According to DFT-r2SCAN, ScTi2O5 [C2/c, No. 15] has a transmittance of daylight through a film 20 nm thick of 80 %.